{"compound": "MoNb7", "space_group": "P4/mmm, tetragonal", "system": "(110) biaxial strain, ε = -0.75%", "method": "r2SCAN+D3(BJ)", "mean atomic volume [Å^3/atom]": 17}
{"compound": "In2Au2Sb", "space_group": "P-3m1, trigonal", "system": "(0001) biaxial strain, ε = +2%", "method": "r2SCAN", "mean atomic volume [Å^3/atom]": 24}
{"compound": "CrW4NbN6", "space_group": "P-6m2, hexagonal", "system": "↑↓↑↓ spin stacking of (0001) planes", "method": "PBEsol", "mean atomic volume [Å^3/atom]": 10}
{"compound": "AgCuB2Se4", "space_group": "I-4, tetragonal", "system": "(001) biaxial strain, ε = +0.5%", "method": "r2SCAN", "mean atomic volume [Å^3/atom]": 18}
{"compound": "SnKRbCl6", "space_group": "I-4, tetragonal", "method": "LAK", "mean atomic volume [Å^3/atom]": 28}
{"compound": "Ni7LaO12", "space_group": "Im-3, cubic", "system": "under an applied pressure of 3 GPa", "method": "PET-OMat-S (machine-learned potential)", "mean atomic volume [Å^3/atom]": 10}
{"compound": "CrHf4N5", "space_group": "R-3m, rhombohedral", "method": "BEEF-vdW", "mean atomic volume [Å^3/atom]": 11}
{"compound": "ordered ZrAuAl0.25Ga0.75", "space_group": "P-43m, cubic", "system": "uniaxial strain ∥ [001]: +1%", "method": "r2SCAN+SOC", "mean atomic volume [Å^3/atom]": 21}
{"compound": "MgCaSb2", "space_group": "I4/mmm, tetragonal", "method": "PBEsol", "mean atomic volume [Å^3/atom]": 27}
{"compound": "Pt6Rh2CoSc3", "space_group": "C2/m, monoclinic", "method": "PBEsol", "mean atomic volume [Å^3/atom]": 15}
{"compound": "RuS4", "space_group": "C2/c, monoclinic", "method": "rev-vdW-DF2", "mean atomic volume [Å^3/atom]": 21}
{"compound": "Ni4Pt3", "space_group": "R3, rhombohedral", "method": "PBEsol", "mean atomic volume [Å^3/atom]": 13}